DFT results

1. gaseous NbO2⁺, cation of: niobium dioxide: ωB97M-V//ωB97X-D3(BJ) lowest-energy spin multiplicity 1
2. surface reaction Co(CO)3(NO)(ads) + O(ads) → Co(CO)2(NO)(ads) + CO2(ads) on Co(0001): optB88-vdW//rev-vdW-DF2 (remark: this method puts whole depositions too far uphill; a ligand is bound by another atom than usual) reaction energy at infinite separation of the adsorbed species 0.99 eV
3. monoclinic HfO2 [P21/c], As on Hf's site, net spin 1 μB at charge -4 and 0 μB at charge -5: HISS (remark: it has rearranged away from the named sites; one charge is never the lowest (negative U); an unsure charge correction; the host also self-traps holes; such values missed their lab check) FWHM at 0 K of the luminescence from hole capture by a centre of charge -5 0.44 eV
4. diamond cubic Si [Fd-3m], In on Si's site next to interstitial Cu, charge 0: r2SCAN (remark: such values missed their lab check; one k-point can split like atoms by about 0.3 eV; the frozen core may make Si's shifts 10 to 20% too large) Si 2p ΔBE (initial state, defective minus perfect crystal, 3-atom average at 4.9 Å from the defect center) -0.10 eV, Si 2p ΔBE (initial state, defective minus perfect crystal, 2-atom average at 5.7 Å from the defect center) 0.18 eV
5. formation of OsH(O)3(SiH3O) from OsO4 and SiH4 via gas-phase addition: transition-state theory with Eckart tunneling on ωB97M-V//ωB97X-D3(BJ) (remark: not checked against measurements; may be far slower at low pressure) log10 of the fraction of collisions leading to reaction at 100 °C (high-pressure limit) -22.8, log10 of the fraction of collisions leading to reaction at 200 °C (high-pressure limit) -18.6, log10 of the fraction of collisions leading to reaction at 300 °C (high-pressure limit) -15.9, log10 of the fraction of collisions leading to reaction at 400 °C (high-pressure limit) -14.0
6. elementary step CH3C(CH)CC(CH)CH3* + * → CH3C(C)CC(CH)CH3* + H* on Ru(10-11): rev-vdW-DF2 (remark: not checked against measurements) reaction energy at infinite separation of the adsorbed species -0.30 eV
7. Ce-alloyed polar Pca2₁ ZrO2 with Ce on 6.25% of cation sites, film orientation (001), biaxial strain -3%, one Zr30Ce2O64 SQS, switching path: uniform, polar ↔ spacer layer swap: LDA (remark: not checked against measurements) transition-state energy for polarization switching, relative to the initial polar state 23.3 meV per formula unit, total energy change on polarization reversal with the dopant configuration frozen 0.0 meV per formula unit, half the switched polarization along c 60.5 μC/cm2
8. gaseous CH2ClI, name: chloroiodomethane: ωB97M-V//ωB97X-D3(BJ) vertical IP 9.66 eV, adiabatic ionization energy 9.66 eV
9. antipolar orthorhombic (Pbca) ZrO2 with Be on 3.12% of the cation sites and compensating vacancies on 1.56% of the O sites, stress-free, one quasi-random Zr31BeO63 cell: PBEsol (remark: not checked against measurements) total energy relative to the ferroelectric orthorhombic phase (Pca21) -10.4 meV per formula unit
10. Si DB backed by three N atoms near the interface of Si3N4 with the polar faces of GaN, 1.0 Å into the amorphous Si3N4 from interface 2, the N face, (000-1), of GaN against Si3N4, total charge 0, reaction: Si-H + HF → Si-F + H2: r2SCAN+rVV10 (remark: one path at one site in one model; not checked against measurements) ΔEIS relative to a lone neutral passivated DB and HF gas -0.74 eV, ΔETS relative to a lone neutral passivated DB and HF gas 1.22 eV, product-state energy referenced to the isolated neutral passivated defect and gaseous HF -0.55 eV, reaction energy from isolated reactants to isolated products -1.54 eV
11. clean Cu(111), (cyclopentadienyl)tris(dimethylamido)hafnium adsorbed on a full inhibitor layer of 1-hexyne (bound by BuCCH → C6H9* + ½ H2; 6.1 per nm²), less one molecule per cell,, surface cell area 1.48 nm²: transition-state theory on optB88-vdW//r2SCAN+rVV10 (remark: not checked against measurements; with estimated vibrations) lg(k_des/s⁻¹), molecular desorption, T = 150 °C 9.2, lg(k_des/s⁻¹), molecular desorption, T = 250 °C 11.1, lg(k_des/s⁻¹), molecular desorption, T = 350 °C 12.4
12. amorphous indium gallium zinc oxide with an atomic ratio of In:Ga:Zn = 4:1:1, Zn atom (bonded to 4 O; to 5 O without the defect; 2.74 Å from the defect) at an O vacancy (charge +2; the missing O was bonded to 2 In, 1 Ga and 1 Zn; nearest metals Ga at 2.3 Å, In at 2.3 Å, In at 2.5 Å, Zn at 2.7 Å and In at 3.6 Å): LAK on r2SCAN geometries (remark: such values missed their lab check; a learned potential made the glass; includes a lasting rearrangement of the glass) ⁶⁷Zn quadrupolar coupling constant C_Q 27.1 MHz
13. amorphous In-Ga-Zn oxide (In:Ga:Zn = 4:2:3), Zn atom (with a share of the trapped electrons; neighbours O at 1.96, 2.02 and 2.04 Å; nearest metal In at 2.63 Å; 2.3 Å from the defect) at interstitial H (charge -1; as a hydroxyl; nearest metals Zn at 2.3 Å, Zn at 2.3 Å, Zn at 2.5 Å, In at 2.7 Å and In at 3.1 Å): r2SCAN (remark: such values missed their lab check; a learned potential made the glass; it may ionize in a larger cell; metals trap two of the electrons, and in HSE06 such forms are almost never as stable as charge +1) ⁶⁷Zn quadrupolar coupling constant C_Q 9.2 MHz, asymmetry ηQ of the quadrupole coupling tensor 0.66
14. gaseous SnCl(OMe), name: chloro(methoxo)tin: B2GP-PLYP-D3(BJ)//ωB97X-D3(BJ) (remark: not checked against measurements) vertical IP 10.00 eV, adiabatic ionization energy 9.41 eV, vertical electron affinity 0.74 eV, EA_adiab 1.03 eV, E(neutral) − E(anion) at the anion's equilibrium geometry 1.32 eV
15. the reaction CH3OH* → CH3O* + H* on Ni/Si-terminated NiSi(010) (axes b < a < c): optB88-vdW//rev-vdW-DF2 (remark: the same calculation in rev-vdW-DF2 missed its lab check) activation energy (Ea) relative to the adsorbed reactant state 0.15 eV, saddle-point energy with respect to the gaseous reactant -0.71 eV
16. a-InGaO (In:Ga = 1:2), In atom (neighbours O at 2.11, 2.14 and 2.37 Å; nearest metal In at 3.15 Å; 2.69 Å from the defect) with the most spin in its sphere at an O vacancy holding one H (charge 0; as H on metal; the missing O was bonded to 2 In and 1 Ga; nearest metals Ga at 1.6 Å, In at 2.2 Å, In at 2.7 Å, Ga at 3.1 Å and Ga at 3.4 Å): LAK on r2SCAN geometries (remark: not checked against measurements; a learned potential made the glass; the isotropic part lacks core polarization; this form is never the stable one in HSE06) isotropic ¹¹⁵In HFCC 9283 MHz, smallest-magnitude principal value of the ¹¹⁵In hyperfine tensor 9225 MHz, ¹¹⁵In A-tensor principal value (middle by absolute value) 9228 MHz, principal ¹¹⁵In hyperfine coupling constant of greatest magnitude 9394 MHz